Computed values

- MgNb2O4 (Pmma): DFT-HSE06 calculated least direct gap 2.13 eV, calculated band gap with spin-orbit coupling 2.00 eV
- 3R-FeAgO2: r2SCAN+U shear modulus 41 GPa, Young's modulus 112 GPa
- AlSi2C2N (P3m1): r2SCAN+rVV10 shear modulus 171 GPa, Young's modulus 408 GPa
- monoclinic Se (#13): DFT-r2SCAN density 4.28 g/cm³, cohesive energy 2.51 eV/atom; vs observed: Se (P3121): cohesive energy = 237 kJ/mol (0 K); Se (phase not stated): density = 4.79 g/cm³ (at STP)
- tetragonal VCuLi2S4 (#111), temperature: 300: Boltzmann equation in r2SCAN mean lattice thermal conductivity at 300 K by the Boltzmann equation in r2SCAN 5.97 W/(m K), lattice thermal conductivity in r2SCAN at 300 K in the worst direction 3.20 W/(m K), ratio of the lattice thermal conductivity in r2SCAN at 300 K in the best direction to that in the worst 3.6, mean width of the phonons, as a share of their frequency, in r2SCAN at 300 K 2.6 %, share of the lattice thermal conductivity that is tunnelling between modes at 300 K by the Boltzmann equation in r2SCAN 1.81 %
- rhombohedral ZrMgN2 (#166), (10-14) slab: DFT-r2SCAN ionization energy 4.2 eV
- orthorhombic Pt2CdCuO6 (#65): r2SCAN+U largest atomic moment 0.59 μB, magnetisation 0.00 T, lead of parallel spins over the best other order -4 meV per magnetic atom
- orthorhombic Au3AgRb3 (#63): DFT-r2SCAN energy of formation -0.3 eV/atom